r2SCAN ΔSCF on r2SCAN+rVV10 geometries predicts that a surface Hf atom (bonded to 6 O and H; 3.3 Å below the adsorbate-free surface's top heavy atom) beside intact adsorbed SiHMe3 on amorphous HfO2 with 6.7 OH per nm² (coverage 0.84 per nm²) (remark: its lab check passed, but had no case like this; one small patch, and a learned potential made the glass; its calibration, in a metal, may not carry over; less sure for a transition metal in a compound) has a binding energy Eb of the hafnium 4f7/2 level with respect to the vacuum level of the surface without adsorbates (calibrated to one measured line) of 20.74 eV.